zinc indium fluoride (ZnInF₃) (Cmcm), (021) surface plane, outermost layer F, subsurface InF, from the bulk band edges; r2SCAN+rVV10; VBM depth below vacuum 4.88 eV
strontium nickel germanide (SrNiGe) (Pnma), V_{Sr} (q = 0) center, Sr-rich; r²SCAN; formation energy E_f 2.73 eV
CrAsTe₄ (P2/m); r2SCAN+rVV10; calculated band gap 0.00 eV
Mg₂InSbN₄ (Pmn2₁), In_{Sb} center, in equilibrium with the phases into which the crystal would decompose; r2SCAN with HSE06 band edges; formation energy (EF = Eg/2) 3.27 eV
beta-ThCl₄, Thᵢ center, in the growth that favours it most; r2SCAN+rVV10 with HSE06 band edges (remark: From another starting structure this defect rearranged the whole cell, so a lower form exists, its energies are upper limits, and its levels may be wrong); formation energy at the VBM for charge state +4 -12.17 eV; formation energy at the VBM for charge state +3 -9.71 eV; formation energy at the VBM for charge state +2 -6.74 eV; formation energy at the VBM for charge state +1 -2.92 eV; formation energy at the VBM for charge state 0 1.38 eV; formation energy at the VBM for charge state -1 6.01 eV
TaIrSe4 (Cm); r2SCAN+rVV10; geometric thickness of one layer (without vdW radii) 3.51 angstrom; bulk interlayer spacing 6.28 angstrom; shortest interlayer contact 3.65 angstrom
Ca₂MgPt₂ intermetallic (Immm), (001) surface plane, outermost layer Ca, subsurface MgPt₂; r²SCAN; mean of the two principal surface stresses (tension positive) 1.4 N/m
Pd₀.₅Fe₁.₅MnAl (I4mm), random solid solution; r²SCAN; enthalpy of mixing 50.6 meV per atom; enthalpic interaction parameter 0.540 eV per shared site; D_calc 6.88 g cm⁻³; volume in excess of the Vegard's law prediction -0.6 %
Cs₂GaH₃P₄O₁₄ (001) surface (P2₁/c), outermost layer O, subsurface H; r²SCAN; outward shift δz of outer O atoms with respect to mid-slab -0.86 angstrom
BaZn2P2 (I4/mmm), (001) surface, ending in half a plane of Ba over P, from the bulk band edges; HSE (remark: The ionisation energy lies outside the usual range, so it may be wrong); electron affinity (EA) 0.81 eV
4H-SiC (P63mc), F on C's site next to Ti on Si's site; r²SCAN; relative energy of the most stable configuration found at 3.61 Å separation (q = +3, closest pair set to zero) 0.68 eV
sodium strontium tantalum oxide (NaSr₃TaO₆) (R-3c), (11-20) surface plane, outermost layer 2 Sr, subsurface 2 O; r²SCAN; γ_surf 1.00 J m⁻²
Ca3Ir4Si4 (I-43m), (211) surface, ending in IrSi (out of CaIrSi) over 2 Ir; r²SCAN; work function Φ 4.28 eV
potassium neodymium sulfide (KNdS₂) (R-3m), N_{S} center; r2SCAN+rVV10 with HSE06 band edges (remark: further charges may be stable; 4f levels left out); (0/2+) charge transition level above the VBM 0.90 eV; (0/2+) charge transition level below the CBM 2.23 eV; (−/0) charge transition level above the VBM 0.94 eV; (−/0) charge transition level below the CBM 2.19 eV
Y₃Mg₃IrPdCu (10-10) surface (P-6), outermost layer a half layer of Mg, subsurface MgCu and, on the other side, outermost layer a half layer of Mg, subsurface Pd; r²SCAN; mean E_surf 1.10 J m⁻²; azimuthally averaged mean surface stress (tensile > 0) 0.6 N/m
mercury cadmium oxide (HgCdO₂) (R-3m), La_{Hg} center; r2SCAN with HSE06 band edges (remark: further charges may be stable); number of unpaired electrons in the +1 charge state 0.00; number of unpaired electrons in the 0 charge state 1